crystal	case	method	remark	shortest bond length B-Cl [Å]	longest bond length B-Cl [Å]	bond length B-O (to the surface) [Å]	height above the adsorbate-free surface's top heavy atom [Å]
clean monoclinic HfO<sub>2</sub>(001) slab	B atom (bonded to 3 Cl, and to O of the surface) of intact adsorbed BCl3, surface coverage 0.95 nm⁻²	r2SCAN+rVV10	the surface is metastable, as it has a lower form; at best metastable, as a reacted form is lower; a bond of the surface opens	1.78	2.03	1.38	1.1